Compound  Space group  Case  Theory  Electron affinity [eV]
6H-PbI₂  P3m1  freestanding sheet, 2L  PBE+D3(BJ)  3.81